Computed values

- Si–Si acid hydrolysis of SiH(SiH3)(OH)-SiH3 (silicon cluster model, aqueous, with H3O⁺), 3 further explicit waters, etchant at 1 mol/L, associative path: PBE0-D3(BJ)/SMD//B3LYP-D4 (remark: this method missed its lab check; probably too high, as the hydronium must stay beside the bond) free energy of activation ΔG_act (25 °C, max. rise from reactants or any prior minimum) 150.6 kJ/mol, log10 k (Eyring, per bond, k in s⁻¹, 25 °C, 1 M etchant) -13.6
- amorphous HfO2/amorphous InGaZn4O7 heterostructure, O vacancy with added NH (charge +4; 0.4 Å into the amorphous InGaZn4O7 from the interface; nearest its centre are N at 1.2 Å, H at 1.2 Å and O at 1.5 Å) in a stack: PBEsol on HSE06 geometries (remark: atoms' shifts narrowly missed their lab check; one small model of the interface; includes a wider rearrangement of the stack; atoms move off their sites; the passivant doesn't stay bonded at the defect) defect-induced initial-state Zn 2p core-level shift for one atom 2.8 Å from the defect center 0.73 eV, defect-induced initial-state O 1s core-level shift for one atom 3.0 Å from the defect center 0.25 eV, defect-induced Zn 2p XPS binding energy shift in the initial-state approximation for the one atom of the lower-valued of 2 types located 3.2 Å from the center of the defect 0.03 eV, initial-state contribution to the defect-induced Zn 2p binding-energy shift ΔE_B of an individual atom 3.2 Å from the defect center (algebraically higher of 2 distinct shifts at that distance) 0.23 eV, defect-induced initial-state O 1s core-level shift for one atom 3.2 Å from the defect center 0.07 eV, defect-induced initial-state O 1s core-level shift for one atom 3.4 Å from the defect center 0.87 eV
- alpha-quartz SiO2, complex of a P-on-Si substitution and a P-on-Si substitution, charge +1, spin 1/2, about C1 symmetry, nucleus: Si with 4 O at 1.60 to 1.64 Å, 3.01 Å from the atom with the most spin: HSE06 hybrid DFT (remark: this charge is never the stable one; the isotropic part lacks core polarization) isotropic part of the ²⁹Si hyperfine tensor 2.63 MHz, ²⁹Si anisotropic hyperfine parameter b (with A∥ = a + 2b) -0.83 MHz
- CHCC adsorbed on Si-terminated ZrSi2(021) (axes c < a < b): rev-vdW-DF2 nearest-neighbour C_ads–Si_surf distance 1.84 Å, nearest-neighbour C_ads–Zr_surf distance 2.37 Å, max. C-C bond length (adsorbate) 1.35 Å, r(C–H) within the adsorbate 1.10 Å